third transition state in the aqueous cleavage of the Sn-O bond of Sn(CH3)(OH)2-OSn(OH)2CH3 (a cluster model of a tin-oxo resist) by H2PO4⁻, 3 further explicit waters, etchant at 1 mol/L, a path on which the metal first binds the new group; at this point: Sn-O breaks | B3LYP-D4/C-PCM | Sn-O distance (bond to the leaving group): 3.104 Å | magnitude of the imaginary frequency: 125 cm-1
gas-phase dissociative ionization e⁻ + Pd(allyl)(OH) → Pd(allyl) + OH⁺ + 2 e⁻ | B2GP-PLYP-D3(BJ)//ωB97X-D3(BJ) (remark: not checked against measurements) | thermochemical threshold energy at 0 K: 16.44 eV
otherwise clean silicon(001)-2×1 with one arsenic atom bonded to the first atom as its dimer partner, reaction Cl* + H* → HCl(g) (recombinative desorption) at neighbouring atoms of two dimers in one row (Si-Cl and Si-H), 2.36 nm² cell | r2SCAN+rVV10 (remark: this method missed its lab check on barriers; the saddle may be that of another motion) | activation barrier: 3.03 eV
a-InGaZnO4 model prepared by cooling at 3 K/ps, O atom (bonded to 2 Ga and 2 Zn; 3.10 Å from the defect) at an O vacancy holding two H (charge +2; as one H on metal and a hydroxyl; the missing O was bonded to 1 In, 1 Ga and 1 Zn; nearest metals In at 2.0 Å, Ga at 2.0 Å, Zn at 2.5 Å, Zn at 2.9 Å and Ga at 2.9 Å) | HSE06 on r2SCAN geometries (remark: such values missed their lab check; a learned potential made the glass) | quadrupole coupling C_Q of ¹⁷O: 3.21 MHz
β-Si3N4(0001) with 6.0 NH2 and 6.0 NH per nm², band of the scissor of NH2 bonded to Si (6 modes per cell) at the reacting site before the step N-MoF5* + NH3 → N-MoF4(NH2)* + HF (earlier: MoF6 binds at N-H and loses F as HF; one surface proton had also moved), 1.5 nm² cell | PBEsol (remark: not checked against measurements; rough, from few k-points) | infrared intensity (per cell, summed over both in-plane directions): 50 km/mol
loss of one Ti atom from Ti(NH3) to give NH3 in the gas phase | PBE0-D3(BJ)//ωB97X-D3(BJ) (remark: not checked against measurements; a ground state's spin is unsure) | bond dissociation energy at 0 K: 0.79 eV
H2S adsorbed on the clean m-HfO2(001) surface, coverage 0.95 per nm², intact | r2SCAN+rVV10 (remark: the surface is metastable, as it has a lower form; at best metastable, as a reacted form is lower in r2SCAN+rVV10) | deformation energy of the surface: 0.16 eV | deformation energy of the adsorbate: 0.02 eV | interaction energy of the deformed adsorbate and surface: -1.25 eV | nonlocal dispersion term of the adsorption energy: -0.20 eV | zero-point energy change on adsorption: 0.08 eV | highest harmonic wavenumber of the adsorbate: 2606 cm-1
CCHCHCCHC* → CHCCHCHC* + C* on Rh(111) | optB88-vdW//rev-vdW-DF2 (remark: not checked against measurements) | reaction energy (each species adsorbed separately): 0.16 eV